Computed values

According to HSE06 on r²SCAN geometries, an O atom (bonded to 1 In and 2 Ga at 1.84 to 2.19 Å) in melt-quenched amorphous InGaZnO4 (quench rate 3 K/ps) (defect-free, quenched sample 2) (remark: such values missed their lab check; a learned potential made the glass) has a nuclear quadrupole coupling constant C_Q of ¹⁷O of 5.54 MHz.